a regular O atom (as a self-trapping site) near the interface of amorphous HfO2 on amorphous In3GaZn2O8 (distance to interface 2 = 6.2 Å, in a-HfO<sub>2</sub>, Hf coordination number 2) was studied in HSE06 (remark: one site in one model; a metastable level; this method missed its lab check; includes rebonding), where its offset ΔQ of the potential energy minima in the configuration coordinate diagram, +2/+1 equals 5.0 amu^½ Å.
CCCC* dissociation into CCC* and C* on the Al/Co-terminated CoAl(110) surface was studied in harmonic transition-state theory on rev-vdW-DF2 (remark: this method missed its lab check on barriers; the program warned about an electronic state), where its log10 of the backward rate constant in site⁻¹ s⁻¹ at 300 °C and unit coverages equals 0.5.
Mo(NH<sub>2</sub>)Br<sub>3</sub>(ad) → Mo(NH)Br<sub>3</sub>(ad) + H(ad) on β-Mo<sub>2</sub>N(001) (Mo/N-terminated) was studied in harmonic transition-state theory on RPBE//rev-vdW-DF2 (remark: the program warned about an electronic state), where its log10 of the backward rate constant in site⁻¹ s⁻¹ at 300 °C and unit coverages equals 1.8.
Within RPBE//rev-vdW-DF2, the reaction TaH2(Cp)* → TaH(Cp)* + H* on Si-terminated TaSi2(10-12) (remark: the surface itself rearranges) is found to have an activation energy (E<sub>a</sub>) relative to the adsorbed reactant state of 0.11 eV.